crystal	symmetry	case	functional	remark	energy of substitution [eV]
HfZrSn2S8	C2/m, #12	Cl incorporated on the S sublattice (Cl_S) (next to 1 Hf, 1 Sn and 1 Zr), 1 in 32	DFT (r2SCAN)	-	-1.12
SnS2	R-3m, #166	vanadium incorporated on the Sn sublattice (site 2 of 2), 1 in 12	r²SCAN+D3(BJ)	-	-0.65
zircon-type YVO4	-	Dy incorporated on the Y sublattice (Dy_Y), 1 in 6	MS-PBEl	doubtful: it includes the strain energy of another functional's geometry	0.62
purple plague (AuAl2)	Fm-3m, #225	Sc incorporated on the Au sublattice (Sc_Au), 1 in 16	DFT (r2SCAN)	doubtful	2.74
Zr4GaN2S	P-6m2	Bi substituting for Zr (site 2 of 2), 1 in 16	optB88-vdW	doubtful: it includes the strain energy of another functional's geometry	3.75
C15 TiCr2	-	Ta incorporated on the Ti sublattice (Ta_Ti), 1 in 8	hybrid DFT (HSE06)	-	-0.34
CaLaZnIn	F-43m, #216	Pb incorporated on the In sublattice (Pb_In), 1 in 8	DFT (r2SCAN)	-	-0.24
Zr4PtGa3	Pmm2, #25	Au incorporated on the Pt sublattice (Au_Pt), 1 in 4	optB86b-vdW	doubtful: it includes the strain energy of another functional's geometry	1.08
Ta5Mo4	P-3m1, #164	Hf incorporated on the Ta sublattice (Hf_Ta) (site 3 of 3), 1 in 20	DFT-PBEsol	-	0.53
HfGe5N8	R-3m	P substituting for N (next to 4 Ge), 1 in 16	optPBE-vdW	doubtful: it includes the strain energy of another functional's geometry	1.82
alpha-Si3N4	P31c	Se substituting for Si (site 1 of 2), 1 in 12	SCAN	doubtful: it includes the strain energy of another functional's geometry	8.28
Ca2Ir2GaSi	P4mm, #99	Na incorporated on the Ca sublattice (Na_Ca) (8-fold site), 1 in 8	hybrid DFT (HSE06)	-	0.93
TaSe2	P-6m2, #187	Pd incorporated on the Ta sublattice (Pd_Ta) (site 1 of 3), 1 in 16	TM	doubtful: it includes the strain energy of another functional's geometry	1.88
G-phase MnAl12	-	Co incorporated on the Mn sublattice (Co_Mn), 1 in 4	r²SCAN+rVV10	-	0.04
BaAu2SnS4	I222, #23	P incorporated on the S sublattice (P_S), 1 in 16	MACE-MPA-0 (machine-learned potential)	-	1.13
AuGeAs2	I-42d	Cu substituting for Au, 1 in 8	MACE-MPA-0 (machine-learned potential)	-	-0.10